Computed values

When the reaction Zn(py)* + pyridine(g) → Zn(py)2* (py = pyridine) at a top Zn atom (originally bonded to 4 F and 1 O) on fluorinated (10-10) facet of wurtzite-phase ZnO carrying 11.9 F per square nanometre (in-plane supercell area: 1.34 nm2) is calculated with rev-vdW-DF2//r2SCAN+rVV10 (remark: not checked against measurements; a state may be metastable; the surface is metastable, as it has a lower form), the reaction energy of the ligand's uptake is -1.41 eV.
When the reaction Co* + PEt3(g) → Co(PEt3)* at a top Co atom (originally bonded to 5 Cl) on CoCl2(10-14) (1.49 nm² cell) is calculated with r2SCAN+rVV10 (remark: not checked against measurements; another spin state is close in energy), the reaction energy of the ligand's uptake is -1.64 eV.
We ran rev-vdW-DF2//r2SCAN+rVV10 on the reaction Zr* + F* + HCl(g) → ZrCl* + HF(g) at a top Zr atom (originally bonded to 6 F) on non-crystalline ZrF4 (in-plane supercell area: 1.39 nm2) (remark: not checked against measurements; one site of one small amorphous model) and found that its reaction energy of the ligand's uptake is 0.28 eV.
We ran RPBE//r2SCAN+rVV10 on the reaction Sn* + CH3COOH(g) → Sn(CH3COO)* + H* (on O) at a top Sn atom (originally bonded to 5 O) on clean SnO2(110) (rutile) (in-plane supercell area: 1.29 nm2) (remark: not checked against measurements; sensitive to the slab's thickness) and found that its reaction energy of the ligand's uptake is -1.68 eV.
When the reaction Al(hfac)2* + F* + Hhfac(g) → Al(hfac)3* + HF(g) at the added Al atom (originally bonded to 5 F) on α-AlF3(01-12) with one added AlF3 unit (1.92 nm² cell) is calculated with r2SCAN+rVV10 (remark: not checked against measurements; a state may be metastable; crowded by its periodic images), the reaction energy of the ligand's uptake is -0.07 eV.
When the reaction Al* + PMe3(g) → Al(PMe3)* at a top Al atom (originally bonded to 4 F and 2 O) on non-crystalline AlOF (on a reconstructed surface, cell area 1.39 nm²) is calculated with rev-vdW-DF2//r2SCAN+rVV10 (remark: not checked against measurements; a state may be metastable; one site of one small amorphous model), the reaction energy of the ligand's uptake is -0.84 eV.
When the reaction HfBr2* + F* + HBr(g) → HfBr3* + HF(g) at a top Hf atom (originally bonded to 5 F and 1 O) on amorphous HfO2 with 6.7 F per nm² (1.19 nm² cell) is calculated with rev-vdW-DF2//r2SCAN+rVV10 (remark: not checked against measurements; a state may be metastable; one patch of a glass that a learned potential made; the surface is metastable, as it has a lower form), the reaction energy of the ligand's uptake is 0.28 eV.
When the reaction Sc(acac)2* + F* + Sn(acac)2(g) → Sc(acac)3* + SnF(acac)(g) at a top Sc atom (originally bonded to 5 F) on fivefold site on the (100) surface of ScF3 (in-plane supercell area: 1.62 nm2) is calculated with r2SCAN+rVV10 (remark: not checked against measurements; a state may be metastable; crowded by its periodic images; includes a rearrangement of the surface), the reaction energy of the ligand's uptake is 1.34 eV.
When the reaction Ti(CH3)* + F* + CH4(g) → Ti(CH3)2* + HF(g) at a top Ti atom (originally bonded to 4 O and 2 F) on fluorinated anatase TiO2(101) at 10.3 F/nm² (in-plane supercell area: 1.16 nm2) is calculated with HSE06-D3(BJ)//r2SCAN+rVV10 (remark: not checked against measurements; a state may be metastable), the reaction energy of the ligand's uptake is 2.39 eV.
We ran rev-vdW-DF2//r2SCAN+rVV10 on the reaction Ni(PF3)* + PF3(g) → Ni(PF3)2* at a top Ni atom (originally bonded to 5 Cl) on NiCl2(10-14) (1.44 nm² cell) (remark: not checked against measurements; another spin state is close in energy) and found that its reaction energy of the ligand's uptake is 0.50 eV.
When the reaction In(py)* + pyridine(g) → In(py)2* (py = pyridine) at a top In atom (originally bonded to 6 F) on InF3(01-12) surface (in-plane supercell area: 1.17 nm2) is calculated with r2SCAN+rVV10 (remark: not checked against measurements; a state may be metastable; crowded by its periodic images), the reaction energy of the ligand's uptake is -0.74 eV.
When the reaction MgCl2* + PMe3(g) → MgCl2(PMe3)* at a top Mg atom (originally bonded to 5 O) on MgO (100) surface, no adsorbates (in-plane supercell area: 1.41 nm2) is calculated with RPBE//r2SCAN+rVV10 (remark: not checked against measurements; a state may be metastable), the reaction energy of the ligand's uptake is 0.10 eV.
We ran ωB97M-V//r2SCAN+rVV10 on the reaction Zr(C2H5)3* + F* + Zn(C2H5)2(g) → Zr(C2H5)4* + ZnF(C2H5)(g) at a top Zr atom (originally bonded to already come out onto the surface, 6.4 Å from its site, and has 6 F) on fluorinated m-ZrO2(-111), F areal density 18.0 × 10¹⁴ cm⁻² (on a reconstructed surface, cell area 1.33 nm²) (remark: not checked against measurements; includes a rearrangement of the surface; the surface has many rebuilt forms, and lower ones may exist; the surface is metastable, as it has a lower form) and found that its reaction energy of the ligand's uptake is 1.61 eV.
When the reaction CuH* + Cl* + H2(g) → CuH2* + HCl(g) at a top Cu atom (originally bonded to 4 Cl) on CuCl2(001) (1.67 nm² cell) is calculated with HSE06-D3(BJ)//r2SCAN+rVV10 (remark: not checked against measurements; a lower magnetic state may exist; a state may be metastable; an electron also moves, which the equation doesn't show; electrons also move or pair; includes a rearrangement of the surface; its electronic state is in doubt), the reaction energy of the ligand's uptake is 0.33 eV.
We ran RPBE//r2SCAN+rVV10 on the reaction Al* + F* + SiH4(g) → AlH* + SiH3F(g) at a top Al atom (originally bonded to 2 O and 2 F) on amorphous Al2O3 with 7.2 F per nm² (1.11 nm² cell) (remark: not checked against measurements; one patch of a glass that a learned potential made; the surface is metastable, as it has a lower form) and found that its reaction energy of the ligand's uptake is 0.60 eV.
When the reaction Hf(acnac)* + F* + Hacnac(g) → Hf(acnac)2* + HF(g) (acnac = 4-iminopent-2-en-2-olate) at a top Hf atom (originally bonded to 6 F) on HfF4(100) (1.52 nm² cell) is calculated with ωB97M-V//r2SCAN+rVV10 (remark: not checked against measurements; a state may be metastable), the reaction energy of the ligand's uptake is 0.33 eV.